First-principles data

4H-SiC, vacancy–N defect pair (V(Si)–N(C)), 4H polytype, charge -2, spin 1/2, on the hexagonal site of C and the quasi-cubic site of Si, about C1 symmetry | HSE06 hybrid DFT | spin population summed over all C atoms: 0.94 electrons | spin population summed over all N atoms: 0.01 electrons | spin population summed over all Si atoms: 0.05 electrons